Compound & Space group & System & Theory & Remark & Result \\
\hline
Co$_2$NiAg (110) & P4mm & 5.5 Å thick film & GAM & - & theoretical band gap 0.0 eV \\
Zr$_2$Sn$_3$S$_5$Se$_5$ & P3m1 & neutral Se vacancy (site 1 of 5), 45-atom supercell, referenced to the pure elements & DFT (LDA) & doubtful: it includes the strain energy of another functional's geometry & formation energy 1.3 eV \\
cubic HfV$_2$O$_7$ & Pa-3 & - & DFT (PBEsol) & - & formation energy -2.7 eV per atom \\
orthorhombic YInO$_3$ (001) & - & 10.9 Å thick film & DFT (r2SCAN) & - & ionization potential 5.8 eV \\
Sc$_3$Fe$_4$Ge$_2$Si$_2$ & Immm & neutral Sc antisite on the Ge site, 33-atom simulation cell & HSE12s & not the ground state & density of states within about 0.4 eV of the Fermi level 0.373 states/eV per atom; spin polarisation near the Fermi level -15.16 %; net spin moment of the cell 31.17 μB; largest spin moment on one atom 3.132 μB \\
TiV$_2$C$_2$ (010) & Immm & 6.0 Å thick film & DFT (LDA) & - & theoretical band gap 0.0 eV \\
Ta$_6$VFe (100) & I4/mmm & 11.2 Å thick film & PET-OMat-S (machine-learned potential) & - & surface energy 2.3 J/m² \\
TiNb3Ga2 & - & (010) film, about 13 Å thick (on the ordered crystal's own axes), with Al for the outermost Ga & hybrid DFT (HSE06) & - & density of states within about 0.2 eV of the Fermi level 0.690 states/eV per atom \\
CuAl2Se4 & P-42m & Sb substituting for Se, 1 in 16 & DFT (r2SCAN) & - & substitution energy 1.5 eV \\
TaWO$_4$ (100) & Pmn2$_1$ & 8.3 Å thick film & HSE12s+SOC & - & theoretical band gap 0.0 eV \\
Nb$_2$Mo$_2$S$_7$Se & P3m1 & Br substituting for S (site 1 of 7), 1 out of 21 & PET-OMAD-S (machine-learned potential) & doubtful: it includes the strain energy of another functional's geometry & substitution energy -0.3 eV \\
FrCdP (100) & P4/nmm & 9.0 Å thick film & DFT (r2SCAN) & - & surface energy 0.4 J/m² \\
A15 V$_3$Si & - & - & optB86b-vdW & - & density of states within about 0.4 eV of the Fermi level 1.276 states/eV per atom \\
Nb2AlC MAX phase & P63/mmc & - & BLYP & - & density of states within about 0.4 eV of the Fermi level 0.376 states/eV per atom \\
Nb$_3$V$_2$W$_3$ & Cmmm & - & DFT (r2SCAN) & - & volume 16 Å³ per atom \\
HfPt$_4$Se$_{10}$ & P-3m1 & neutral Se vacancy (site 2 of 5), 45-atom supercell, referenced to the pure elements & rVV10 & - & formation energy 1.7 eV \\